Computed values

With harmonic transition-state theory on rev-vdW-DF2, we obtain for the reaction Mo(N(CH3)2)4* → Mo(N(CH3)2)3* + N(CH3)2* on Mo(110) precovered with 14.3 Al per nm² (surface cell area 1.75 nm²) (remark: this method missed its lab check on clean surfaces' barriers; the path may rise further; only an estimate, as no saddle converged; may be too fast, as any rise to the separated fragments isn't counted) a log₁₀ of the forward rate constant kf (s⁻¹) at 200 °C of 6.8, a log₁₀ of the forward rate constant kf (s⁻¹) at 300 °C of 7.7, a log₁₀ of the forward rate constant kf (s⁻¹) at 400 °C of 8.4 and a log10 of the reactive sticking coefficient at 300 °C of -1.5.
Calculations on the reaction Ru(CH3C(CH)C(CH2)CH3)(CO)3* → Ru(CO)3* + CH3C(CH)C(CH2)CH3* on Al/Ru-terminated RuAl(110) with harmonic transition-state theory on r2SCAN+rVV10//rev-vdW-DF2 (remark: the same calculation in rev-vdW-DF2 missed its lab check on barriers; the barrier may be far too high, as the path may not begin at the reactant's lowest pose; the slab's lower magnetic state isn't used) yield a log₁₀ of the forward rate constant kf (s⁻¹) at 200 °C of 4.2, a log₁₀ of the forward rate constant kf (s⁻¹) at 300 °C of 6.0, a log₁₀ of the forward rate constant kf (s⁻¹) at 400 °C of 7.2 and a log10 of the backward rate constant in site⁻¹ s⁻¹ at 300 °C and unit coverages of 0.9.
Calculations on the step in which adsorbed CH2CH(CH2)O and adsorbed O react to give adsorbed CH2CH(CH)O and adsorbed OH on Rh(100) with harmonic transition-state theory on rev-vdW-DF2 (remark: this method missed its lab check on barriers) yield a log10 of the forward rate constant in site⁻¹ s⁻¹ at 200 °C and unit coverages of 2.3, a log10 of the forward rate constant in site⁻¹ s⁻¹ at 300 °C and unit coverages of 4.1, a log10 of the forward rate constant in site⁻¹ s⁻¹ at 400 °C and unit coverages of 5.4 and a log10 of the backward rate constant in site⁻¹ s⁻¹ at 300 °C and unit coverages of 5.1.
Calculations on the reaction IrCl(CO)3* + Si* → Ir(CO)3* + SiCl* on Ir(111) precovered with 7.8 Si per nm² (1.03 nm² cell) with harmonic transition-state theory on rev-vdW-DF2 (remark: this method missed its lab check on clean surfaces' barriers; a bond is so stretched that an adsorbate may be little more than its pieces; it may split as it lands; the barrier may be far too high, as the path may not begin at the reactant's lowest pose; only an estimate, as no saddle converged; may be too fast, as any rise to the separated fragments isn't counted) yield a log10 of the forward rate constant in site⁻¹ s⁻¹ at 200 °C and unit coverages of 3.8, a log10 of the forward rate constant in site⁻¹ s⁻¹ at 300 °C and unit coverages of 5.3 and a log10 of the forward rate constant in site⁻¹ s⁻¹ at 400 °C and unit coverages of 6.4.